First-principles data

At the SOGGA level, AgCuZnGeTe4 in I-4, No. 82 (under biaxial strain of -2% in the (001) plane) shows an average volume per atom of 27.4 Å^3/atom.
At the HSE06 hybrid DFT level, θ-Al2Cu in I4/mcm, No. 140 (under biaxial strain of -2.4% in the (100) plane) (remark: doubtful) shows an E(ε) − E(0) of 13.12 meV/atom.
At the MACE-MPA-0 (machine-learned potential) level, InGa2B2P5 in R3m, No. 160 shows a frequency of the lowest Γ-point optical mode (negative values denote imaginary frequencies) of 47.54 1/cm.
According to r2SCAN meta-GGA, UPdSn in P6/mmm, No. 191 has a bulk modulus B of 118 GPa.
According to HSE06+D3, In7GaTe3Se5 in P3m1 (at 1.5 GPa) has a unit cell dimension a of 4.052 angstrom, a lattice constant c of 33.56 angstrom, a calculated density of 5.744 g/cc, an avg. NN distance rNN of 2.672 angstrom, a minimum first-shell coordination distance d_min of Ga of 2.550 angstrom and a longest Ga bond length in the first coordination shell of 2.611 angstrom.
At the r2SCAN meta-GGA level, Pb3Hg2SSe4 in R3m, No. 160 shows a hole effective mass (harmonic mean over directions) of 0.475 m₀.
According to HSE12s, Ni3In in P63/mmc has an average DOS within approximately ±0.2 eV of the Fermi level of 0.359 states/eV per atom, a spin polarization near the Fermi level of -34.84 % and a maximum local spin moment of 0.901 μB.
At the HSE06+D3(BJ) level, HfZr2S3Se3 in R3, No. 146 (uniaxially strained by -1% along [11-20]) shows a computed E_gap of 1.23 eV.
According to DFT (PBEsol), MgZn3S2Se2 in Pmm2, No. 25 has an average volume per atom of 21.6 Å^3/atom.
According to DSH, Ca2H3Br in P-3m1, No. 164 (uniaxially strained by +1.6% along [0001]) has a computed lowest direct bandgap of 3.524 eV.
At the r2SCAN meta-GGA level, AuIF6 in Immm, No. 71 shows a hole effective mass (harmonic mean over directions) of 0.486 m₀.
According to DFT (PBEsol), Rb2MgZnF6 in Fm-3m, No. 225 (using the Rb2MgCdF6 cell parameters) has a shear modulus (VRH average) of 27.58 GPa, a Hill-averaged Young's modulus of 68.53 GPa, a c11 of 69.11 GPa, a c12 of 32.02 GPa and a c44 of 35.98 GPa.